Simulation summary

## manganese platinum nickel nitride MnPtNi2N (No. 123), Cr_Mn center, substituted fraction x = 1/8
PBEsol results
remark: doubtful: it relaxed to a cell whose proportions differ from the given one's by over 8%
ΔE_sub: 0.07 eV

## CuGa4AlO8 (F-43m)
r2SCAN results
electronic DOS in a window of about ±0.4 eV centered on the Fermi energy: 0.491 states/eV per atom

## W-Mo compound W8Mo (No. 139), (110) surface, thickness t = 6.7 Å
PBEsol results
WF: 4.98 eV

## BaSr2MgSi2O8 (P-3m1), In substituting for Si, 1 in 6
RS-DDH results
computed energy separation between the highest filled and lowest empty states: 3.572 eV
total spin magnetic moment of the cell: 1 μB
largest local spin magnetic moment μ_spin: 0.562 μB

## sodium lithium lead sulfide NaLiPb2S3 (No. 8)
HSE06 results
E_f: -0.86 eV/atom

## beryllium arsenide BeAs2 (No. 15)
r2SCAN results
unit-cell parameter a: 10.70 Å
b lattice parameter: 10.70 Å
c: 8.358 Å
lattice angle β of the conventional cell: 108.6 degrees

## MnRuCoGa (F-43m), neutral Co-on-Mn antisite, 32-atom cell
PBEsol+DMFT results
max. long-lived d moment (PM state): 3.199 μB
max. instantaneous d moment: 3.442 μB

## yttrium palladium arsenide Y2PdAs2 (No. 186), (11-20) surface, thickness t = 8.5 Å
HSE06 results
remark: doubtful: this k-mesh is coarse for a metal
electron affinity (EA): 3.44 eV

## Mg-Zr-Ni-Bi compound MgZrNi2Bi2 (No. 43), Ta_Zr center, substituted fraction x = 1/4
r2SCAN results
computed widest band gap in the vicinity of the Fermi level: 0.341 eV
computed energy separation between the highest filled and lowest empty states: 0.000 eV

## W-Ir-Mn-Co compound W8Ir8MnCo15 (No. 8)
r2SCAN results
electronic DOS in a window of about ±0.4 eV centered on the Fermi energy: 0.569 states/eV per atom
spin polarisation in the vicinity of the Fermi level: 0.45 %
largest local spin magnetic moment μ_spin: 3.203 μB

## ordered Mg0.25Zn0.75Se0.75Te0.25 (No. 160)
PET-MAD-S 1.6 (machine-learned potential) results
remark: without LO-TO splitting
maximum zone-center phonon frequency (no LO-TO splitting): 302 cm⁻¹

## magnesium zinc telluride MgZn5Te6 (No. 156), Al_Zn center (site 2 of 5), substituted fraction x = 1/15
r2SCAN results
unit-cell parameter a: 4.381 Å
c: 21.46 Å
average distance from the impurity site to the 4 nearest atoms: 2.705 Å
change in average atomic volume: 1.122 %

## Fe-Al compound FeAl6 (No. 63), As_Fe center, substituted fraction x = 1/4
r2SCAN-L results
electronic DOS in a window of about ±0.4 eV centered on the Fermi energy: 0.408 states/eV per atom

## In3Te4 (P-43m)
LDA results
electronic DOS in a window of about ±0.4 eV centered on the Fermi energy: 0.447 states/eV per atom

## scandium aluminate perovskite, Er_Sc center, substituted fraction x = 1/8
PBEsol results
unit-cell parameter a: 5.239 Å
b lattice parameter: 7.224 Å
c: 4.948 Å
average distance from the impurity site to the 8 nearest atoms: 2.337 Å
change in average atomic volume: 1.186 %

## ordered Ba0.25Ca0.75Rh2In (No. 166)
r2SCAN results
mass density: 6.774 g/cm^3
mean nearest-neighbour distance: 2.700 Å
unit-cell parameter a: 9.232 Å
c: 15.35 Å
average distance from Ba to its 2 nearest neighbors: 2.942 Å
average distance from Ca to its 2 nearest neighbors: 2.737 Å